Task: estimate the r²SCAN result for an In atom (bonded to 5 O; 3.81 Å from the defect) at interstitial H (charge -1; as a hydroxyl; nearest metals In at 2.4 Å, Ga at 2.4 Å, Ga at 2.5 Å, Ga at 2.8 Å and Ga at 3.1 Å) in a-InGaO (In:Ga = 1:1) (remark: such values missed their lab check, which had only other elements; a learned potential made the glass; it may ionize in a larger cell; metals trap two of the electrons, and in HSE06 such forms are almost never as stable as charge +1).
Answer: nuclear quadrupole interaction constant C_Q(¹¹⁵In) 141 MHz and EFG asymmetry parameter η 0.75

Q: What does LAK on r2SCAN geometries give for an In atom (bonded to 5 O; 3.65 Å from the defect) at an O vacancy with one H 2.6 Å away (charge -1; as H on metal; the missing O was bonded to 3 In; the metals nearest to the vacant site are In at 1.9 Å, In at 2.2 Å, In at 2.3 Å, In at 2.9 Å and Zn at 3.2 Å) in amorphous indium gallium zinc oxide with an atomic ratio of In:Ga:Zn = 10:1:1 (remark: such values missed their lab check, which had only other elements; a learned potential made the glass; it may ionize in a larger cell; metals trap two of the electrons, and in HSE06 such forms are almost never as stable as charge +1)?
A: The nuclear quadrupole interaction constant C_Q(¹¹⁵In) is -143 MHz.

Task: estimate the LAK on r2SCAN geometries result for an In atom (bonded to 5 O; 3.33 Å from the defect) at an O vacancy holding two H (charge +2; as one H on metal and a hydroxyl; the missing O was bonded to 3 In; nearest metals In at 1.9 Å, In at 2.2 Å, In at 2.7 Å, In at 3.1 Å and In at 3.3 Å) in amorphous In-Zn oxide (In:Zn = 5:1) (remark: such values missed their lab check, which had only other elements; a learned potential made the glass).
Answer: nuclear quadrupole interaction constant C_Q(¹¹⁵In) -143 MHz

Q: What does HSE06 on r2SCAN geometries give for an In atom (bonded to 6 O; 2.64 Å from the defect) at interstitial H (charge +1; as a hydroxyl; nearest metals Zn at 2.3 Å, In at 2.4 Å, Ga at 2.6 Å, In at 2.6 Å and Ga at 2.8 Å) in amorphous In-Ga-Zn oxide (In:Ga:Zn = 1:2:1) (remark: such values missed their lab check, which had only other elements; a learned potential made the glass)?
A: The nuclear quadrupole interaction constant C_Q(¹¹⁵In) is 164 MHz.

Q: What does HSE06 on r2SCAN geometries give for an In atom (bonded to 6 O; 2.83 Å from the defect) at interstitial H (charge +1; as a hydroxyl; nearest metals Ga at 2.4 Å, Ga at 2.6 Å, In at 2.8 Å, In at 3.1 Å and Zn at 3.3 Å) in low-density amorphous InGaZnO$_{4}$ (5.24 g/cm³) (remark: such values missed their lab check, which had only other elements; a learned potential made the glass; includes a lasting rearrangement of the glass)?
A: The nuclear quadrupole interaction constant C_Q(¹¹⁵In) is 281 MHz.

Task: estimate the r²SCAN result for an In atom (bonded to 5 O; 3.52 Å from the defect) at interstitial H (charge -1; as a hydroxyl; nearest metals Zn at 2.5 Å, Zn at 2.6 Å, Zn at 2.7 Å, Zn at 2.8 Å and Zn at 2.9 Å) in amorphous In-Zn oxide (In:Zn = 1:2) (remark: such values missed their lab check, which had only other elements; a learned potential made the glass; it may ionize in a larger cell; metals trap two of the electrons, and in HSE06 such forms are almost never as stable as charge +1; includes a lasting rearrangement of the glass).
Answer: nuclear quadrupole interaction constant C_Q(¹¹⁵In) 170 MHz and EFG asymmetry parameter η 0.66

Q: What does HSE06 on r2SCAN geometries give for an In atom (with a share of the trapped electrons; neighbours O at 2.13, 2.19, 2.21 and 2.39 Å; nearest metal Ga at 2.86 Å; 1.9 Å from the defect) at an O vacancy (charge 0; the missing O was bonded to 2 In and 1 Ga; nearest metals Ga at 1.6 Å, In at 1.9 Å, In at 2.6 Å, Ga at 3.1 Å and In at 3.6 Å) in a-InGaO (In:Ga = 2:1) (remark: such values missed their lab check, which had only other elements; a learned potential made the glass; the sign means little, as η is near 1)?
A: The nuclear quadrupole interaction constant C_Q(¹¹⁵In) is -222 MHz and the EFG asymmetry parameter η is 0.90.

Task: estimate the HSE06 on r2SCAN geometries result for an In atom (bonded to 5 O; 3.99 Å from the defect) at an O vacancy holding one H (charge +1; as H on metal; the missing O was bonded to 3 Ga; nearest metals Ga at 1.6 Å, Ga at 2.8 Å, Ga at 2.9 Å, In at 3.1 Å and Ga at 3.5 Å) in a-InGaO (In:Ga = 1:2) (remark: such values missed their lab check, which had only other elements; a learned potential made the glass; the sign means little, as η is near 1).
Answer: nuclear quadrupole interaction constant C_Q(¹¹⁵In) 319 MHz

Q: What does HSE06 on r2SCAN geometries give for an In atom (bonded to 5 O at 2.08 to 2.24 Å) in a-InZnO (In:Zn = 2:1) (defect-free, quenched sample 4) (remark: such values missed their lab check, which had only other elements; a learned potential made the glass)?
A: The nuclear quadrupole interaction constant C_Q(¹¹⁵In) is 340 MHz.

Q: What does HSE06 on r2SCAN geometries give for an In atom (bonded to 6 O at 2.09 to 2.35 Å) in amorphous indium gallium zinc oxide with an atomic ratio of In:Ga:Zn = 2:1:3 (defect-free, quenched sample 7) (remark: such values missed their lab check, which had only other elements; a learned potential made the glass)?
A: The nuclear quadrupole interaction constant C_Q(¹¹⁵In) is 177 MHz.

Q: What does HSE06 on r2SCAN geometries give for an In atom (bonded to 4 O; to 5 O without the defect; 2.41 Å from the defect) at an O vacancy with one H 2.2 Å away (charge -1; as H on metal; the missing O was bonded to 2 In and 1 Zn; the metals nearest to the vacant site are In at 1.6 Å, Zn at 1.7 Å, In at 2.4 Å, Ga at 3.3 Å and In at 3.5 Å) in amorphous indium gallium zinc oxide with an atomic ratio of In:Ga:Zn = 3:1:1 (remark: such values missed their lab check, which had only other elements; a learned potential made the glass; it may ionize in a larger cell; metals trap two of the electrons, and in HSE06 such forms are almost never as stable as charge +1)?
A: The nuclear quadrupole interaction constant C_Q(¹¹⁵In) is 380 MHz.

Task: estimate the r²SCAN result for an In atom (bonded to 5 O at 2.04 to 2.29 Å) in amorphous indium gallium zinc oxide with an atomic ratio of In:Ga:Zn = 2:1:2 (defect-free, quenched sample 5) (remark: such values missed their lab check, which had only other elements; a learned potential made the glass).
Answer: nuclear quadrupole interaction constant C_Q(¹¹⁵In) 191 MHz and EFG asymmetry parameter η 0.32

Task: estimate the HSE06 on r2SCAN geometries result for an In atom (bonded to 6 O at 2.06 to 2.41 Å) (the higher in coupling of 2 such) in amorphous indium gallium zinc oxide with an atomic ratio of In:Ga:Zn = 3:2:1 (defect-free, quenched sample 4) (remark: such values missed their lab check, which had only other elements; a learned potential made the glass).
Answer: nuclear quadrupole interaction constant C_Q(¹¹⁵In) 247 MHz

Q: What does r²SCAN give for an In atom (bonded to 5 O at 2.07 to 2.20 Å) in amorphous-phase In$_{2}$O$_{3}$ (defect-free, quenched sample 5) (remark: such values missed their lab check, which had only other elements; a learned potential made the glass)?
A: The nuclear quadrupole interaction constant C_Q(¹¹⁵In) is 183 MHz and the EFG asymmetry parameter η is 0.30.

Q: What does r²SCAN give for an In atom (bonded to 6 O at 2.11 to 2.30 Å) in amorphous indium gallium zinc oxide with an atomic ratio of In:Ga:Zn = 5:1:3 (defect-free, quenched sample 6) (remark: such values missed their lab check, which had only other elements; a learned potential made the glass)?
A: The nuclear quadrupole interaction constant C_Q(¹¹⁵In) is 171 MHz and the EFG asymmetry parameter η is 0.23.

Q: What does HSE06 on r2SCAN geometries give for an In atom (bonded to 6 O; to 5 O without the defect; 2.88 Å from the defect) at interstitial H (charge +1; as a hydroxyl; nearest metals In at 2.5 Å, In at 2.7 Å, In at 2.9 Å, In at 3.2 Å and In at 3.3 Å) in a-InGaO (In:Ga = 3:1) (remark: such values missed their lab check, which had only other elements; a learned potential made the glass; the sign means little, as η is near 1)?
A: The nuclear quadrupole interaction constant C_Q(¹¹⁵In) is 205 MHz.

Q: What does r²SCAN give for an In atom (bonded to 4 O and 2 H; to 5 O without the defect; 1.93 Å from the defect) at an O vacancy holding two H (charge 0; as two H on metals; the missing O was bonded to 3 In; nearest metals In at 2.1 Å, In at 2.2 Å, In at 2.2 Å, In at 3.0 Å and In at 3.4 Å) in amorphous indium gallium zinc oxide with an atomic ratio of In:Ga:Zn = 4:1:1 (remark: such values missed their lab check, which had only other elements; a learned potential made the glass)?
A: The nuclear quadrupole interaction constant C_Q(¹¹⁵In) is 292 MHz and the EFG asymmetry parameter η is 0.11.

Q: What does HSE06 on r2SCAN geometries give for an In atom (bonded to 6 O; to 5 O without the defect; 3.49 Å from the defect) at interstitial H (charge -1; as a hydroxyl; nearest metals Zn at 2.3 Å, Zn at 2.5 Å, Zn at 2.5 Å, Zn at 2.6 Å and Zn at 2.9 Å) in amorphous In-Ga-Zn oxide (In:Ga:Zn = 1:1:4) (remark: such values missed their lab check, which had only other elements; a learned potential made the glass; metals trap two of the electrons, and in HSE06 such forms are almost never as stable as charge +1; includes a lasting rearrangement of the glass)?
A: The nuclear quadrupole interaction constant C_Q(¹¹⁵In) is 84 MHz.

Task: estimate the r²SCAN result for an In atom (bonded to 6 O; 3.39 Å from the defect) at an O vacancy holding one H (charge -1; as H on metal; the missing O was bonded to 4 Ga; nearest metals Ga at 1.4 Å, Ga at 1.8 Å, Ga at 2.3 Å, Ga at 2.5 Å and Ga at 3.3 Å) in a-InGaO (In:Ga = 1:5) (remark: such values missed their lab check, which had only other elements; a learned potential made the glass; it may ionize in a larger cell; metals trap two of the electrons, and in HSE06 such forms are almost never as stable as charge +1).
Answer: nuclear quadrupole interaction constant C_Q(¹¹⁵In) -180 MHz and EFG asymmetry parameter η 0.56

Task: estimate the r²SCAN result for an In atom (bonded to 5 O; to 4 O without the defect; 2.82 Å from the defect) at interstitial H (charge -1; as a hydroxyl; nearest metals Zn at 2.5 Å, Zn at 2.6 Å, Ga at 2.7 Å, In at 2.7 Å and In at 2.8 Å) in amorphous indium gallium zinc oxide with an atomic ratio of In:Ga:Zn = 5:1:6 (remark: such values missed their lab check, which had only other elements; a learned potential made the glass; it may ionize in a larger cell; metals trap two of the electrons, and in HSE06 such forms are almost never as stable as charge +1; includes a lasting rearrangement of the glass).
Answer: nuclear quadrupole interaction constant C_Q(¹¹⁵In) 136 MHz and EFG asymmetry parameter η 0.40

Q: What does HSE06 on r2SCAN geometries give for an In atom (neighbours O at 2.11, 2.12, 2.15 and 2.15 Å; H at 1.88 Å; nearest metal In at 3.19 Å; 1.88 Å from the defect) at interstitial H (charge -1; as H on metal; nearest metals In at 1.9 Å, In at 2.0 Å, In at 2.6 Å, In at 3.2 Å and In at 3.5 Å) in a-InZnO (In:Zn = 1:1) (remark: such values missed their lab check, which had only other elements; a learned potential made the glass; usually not the lowest form at this charge)?
A: The nuclear quadrupole interaction constant C_Q(¹¹⁵In) is 194 MHz and the EFG asymmetry parameter η is 0.11.

Q: What does r²SCAN give for an In atom (bonded to 6 O at 2.04 to 2.63 Å) in amorphous indium gallium zinc oxide with an atomic ratio of In:Ga:Zn = 2:3:1 (defect-free, quenched sample 4) (remark: such values missed their lab check, which had only other elements; a learned potential made the glass)?
A: The nuclear quadrupole interaction constant C_Q(¹¹⁵In) is -234 MHz and the EFG asymmetry parameter η is 0.48.